Calculated properties

[DFT (LDA)] hcp Sc (P63/mmc), (10-10) surface, 14.4 Å film (remark: doubtful: it includes the strain energy of another functional's geometry): surface energy = 1.33 J m-2